| compound | system | theory | remark | vertical trap level above EV of GaAs, charge state +2 → +1 [eV] | energy gained by relaxing the defect in charge state +1 from the geometry of charge state +2 [eV] | mass-weighted atomic displacement on charge capture or emission, ΔQ (+2/+1) [amu^½ Å] |
|---|---|---|---|---|---|---|
| O monovacancy near the interface of Al2O3-capped, Ga-terminated GaAs(001) | 0.1 Å into the amorphous Al2O3 from interface 2, the lower cation-terminated (001) face of GaAs against Al2O3, at a site bonded to 1 Al + 2 Ga | HSE06 | one site in one model; a metastable level; a lower structure may be missing; this method missed its lab check; includes rebonding | 1.39 | 0.67 | 15.1 |